DFT results

Mg3Hg4Se2Te5 in R3m, rhombohedral by SevenNet-0 (machine-learned potential) -> elastic modulus C44 9.44 GPa, Hill-averaged Poisson ratio 0.370, longitudinal acoustic velocity (polycrystalline average) 2.867 km/s, transverse elastic wave velocity in the polycrystal 1.303 km/s, θD from elastic constants 135.6 K
TaMo2CN2 in P3m1 by PET-OMat-S (machine-learned potential) -> elastic modulus C44 166.1 GPa, Hill-averaged Poisson ratio 0.265, longitudinal acoustic velocity (polycrystalline average) 7.370 km/s, transverse elastic wave velocity in the polycrystal 4.169 km/s, θD from elastic constants 629.4 K
ErAlH6 in R-3m, rhombohedral by SevenNet-l3i5 (machine-learned potential) -> elastic modulus C44 29.36 GPa, Hill-averaged Poisson ratio 0.272, longitudinal acoustic velocity (polycrystalline average) 4.902 km/s, transverse elastic wave velocity in the polycrystal 2.744 km/s, θD from elastic constants 447.9 K
CsNa2AsO4 in I-42m by PET-MAD-S 1.6 (machine-learned potential) -> elastic modulus C44 12.61 GPa, Hill-averaged Poisson ratio 0.327, longitudinal acoustic velocity (polycrystalline average) 4.236 km/s, transverse elastic wave velocity in the polycrystal 2.148 km/s, θD from elastic constants 280.8 K
Rh2AuGe in Fm-3m, cubic, on the lattice of Rh2CuGe by vdW-DF3-opt2 -> elastic modulus C44 40.68 GPa, Hill-averaged Poisson ratio 0.450, longitudinal acoustic velocity (polycrystalline average) 5.315 km/s, transverse elastic wave velocity in the polycrystal 1.605 km/s, θD from elastic constants 230.7 K
CrCo3 in Pm-3m, cubic by DFT-r2SCAN -> elastic modulus C44 208.0 GPa, Hill-averaged Poisson ratio 0.262, longitudinal acoustic velocity (polycrystalline average) 7.416 km/s, transverse elastic wave velocity in the polycrystal 4.212 km/s, θD from elastic constants 643.2 K
MgCdHg2Te4 in P4mm by PET-MAD-S 1.6 (machine-learned potential) -> elastic modulus C44 18.70 GPa, Hill-averaged Poisson ratio 0.301, longitudinal acoustic velocity (polycrystalline average) 3.163 km/s, transverse elastic wave velocity in the polycrystal 1.687 km/s, θD from elastic constants 184.6 K
Sc4PdAg3 in P4/mmm, tetragonal by PET-OMAD-S (machine-learned potential) -> elastic modulus C44 49.61 GPa, Hill-averaged Poisson ratio 0.336, longitudinal acoustic velocity (polycrystalline average) 4.501 km/s, transverse elastic wave velocity in the polycrystal 2.237 km/s, θD from elastic constants 281.1 K
Ga5AlN2P4 in P3m1 by PET-MAD-S 1.6 (machine-learned potential) -> elastic modulus C44 54.09 GPa, Hill-averaged Poisson ratio 0.256, Vickers hardness (empirical model) 8.911 GPa, longitudinal acoustic velocity (polycrystalline average) 6.494 km/s, transverse elastic wave velocity in the polycrystal 3.722 km/s, θD from elastic constants 477.5 K
Ba3ScMn2O9 in P-3m1 by CHGNet 0.3.0 (machine-learned potential) (remark: not the ground state) -> elastic modulus C44 55.49 GPa, Hill-averaged Poisson ratio 0.287, longitudinal acoustic velocity (polycrystalline average) 5.725 km/s, transverse elastic wave velocity in the polycrystal 3.129 km/s, θD from elastic constants 437.8 K
Zr2FeIn in P4/mmm, tetragonal by PET-OMat-S (machine-learned potential) -> elastic modulus C44 13.07 GPa, Hill-averaged Poisson ratio 0.383, longitudinal acoustic velocity (polycrystalline average) 4.287 km/s, transverse elastic wave velocity in the polycrystal 1.868 km/s, θD from elastic constants 233.6 K
Ta3W2CN4 in P3m1, trigonal, on the lattice of Ta3Zr2CN4 by PET-OMat-S (machine-learned potential) -> elastic modulus C44 129.3 GPa, Hill-averaged Poisson ratio 0.244, longitudinal acoustic velocity (polycrystalline average) 5.814 km/s, transverse elastic wave velocity in the polycrystal 3.381 km/s, θD from elastic constants 493.1 K